DFT results

Formula & Case & Method & Remark & Result \\
\hline
near-interface V_N, Si3N4 on the polar faces of GaN & in GaN, 3.9 Å from interface 1 (GaN (0001), Ga face, against Si3N4), 4 Ga neighbours & HSE06 & one site in one model; this method missed its lab check & A_iso(69Ga) of the atom with the highest spin population, q = 0 2187.9 MHz \\
near-interfacial nitrogen vacancy in the Al2O3/Al0.25Ga0.75N(0001) system & depth 6.1 Å in Al0.25Ga0.75N, interface 2 = N-polar (000-1) Al0.25Ga0.75N meeting Al2O3, 1 Al + 3 Ga nearest neighbours & HSE06 & one site in one model; this method missed its lab check & A_iso(69Ga) of the atom with the highest spin population, q = 0 1674.8 MHz \\
near-interfacial nitrogen vacancy in the Al2O3/GaN(0001) system & in GaN, 4.1 Å from interface 1 (GaN (0001), Ga face, against Al2O3), 4 Ga neighbours & HSE06 & one site in one model; this method missed its lab check & A_iso(69Ga) of the atom with the highest spin population, q = 0 1075.5 MHz \\
Ga dangling bond (backed by three N) with added H near the interface of SiO2 on the polar faces of Al0.25Ga0.75N & Al0.25Ga0.75N side of interface 1 with SiO2 (Al0.25Ga0.75N(0001), metal polarity), distance 0.5 Å & HSE06 & one site in one model; this method missed its lab check & A_iso(69Ga) of the atom with the highest spin population, q = +1 3359.5 MHz \\
H-decorated O vacancy near the interface of amorphous Al2O3 on amorphous InGa3Zn2O8 & within non-crystalline InGa3Zn2O8, 0.8 Å from interface no. 2 & HSE06 & one site in one model; the passivant doesn't stay bonded at the defect; this method missed its lab check & A_iso(69Ga) of the atom with the highest spin population, q = +2 981.9 MHz \\
single nitrogen vacancy near the interface of fully strained Al0.5Ga0.5N on (0001)-oriented GaN & interface 2: N-polar GaN(000-1) against Al0.5Ga0.5N, site 6.2 Å into GaN with 4 Ga neighbours & HSE06 & one site in one model; this method missed its lab check & A_iso(69Ga) of the atom with the highest spin population, q = 0 764.6 MHz \\